## hexagonal SrPt2Ag3 in P6/mmm, no. 191
r2SCAN meta-GGA results
lowest zone-centre optic mode frequency (negative when imaginary): 52.38 cm⁻¹